Simulation summary

crystal	case	functional	remark	result
F-covered Ru(0001) (1.0 F atoms per nm² on the terrace)	etch step *RuF4 + *F → RuF5(g) (the Ru is an adatom, and takes F from the terrace), cell area 1.01 nm²	RPBE//r2SCAN+rVV10	not checked against measurements; its electronic state is in doubt; other bonds change too	reaction energy (to the adsorbed products, before desorption) -0.01 eV
reaction MoH(Cp)* → Mo(Cp)* + H* on Mo(110)	-	rev-vdW-DF2	this method puts whole depositions too far uphill	reaction energy (each species adsorbed separately) 0.06 eV